First-principles data

Crystal & Space group & Case & Functional & Result \\
\hline
TeO₃ & R3̄c & Liᵢ, in equilibrium with the phases into which the crystal would decompose & r2SCAN with HSE06 band edges & formation energy with Fermi level in mid gap -0.89 eV \\
alpha-Zn₃(BO₃)(PO₄) & - & (010)-oriented surface, outermost layer a half-occupied layer of Zn, subsurface BO₂ & r2SCAN & filled surface states above valence top 0.59 eV; tensile surface stress averaged over directions -0.7 N/m \\